{"compound": "free-standing ZrO2 slab (parent phase: tetragonal P42/nmc, orientation: (101), cation layers: 5)", "system": "indexing cell: 3.6 × 3.6 × 5.2 Å, supercell: 1×2, surfaces: bare", "method": "one-shot HSE06 on r2SCAN+rVV10 orbitals and geometries", "remark": "not checked against measurements; the k-mesh can miss a band edge", "electron affinity (from the bulk band edge, mean of both faces) [eV]": 2.47}
{"compound": "unsupported (011) nanosheet comprising 8 cationic layers of m-Hf0.5Zr0.5O2 (P21/c)", "system": "hafnium planes alternating with zirconium planes, each surface having 2 oxygen atom(s) per 38 Å² cell replaced with 2 fluorine atoms apiece", "method": "r2SCAN+rVV10", "remark": "not checked against measurements; the k-mesh can miss a band edge", "electron affinity (from the bulk band edge, mean of both faces) [eV]": 5.38}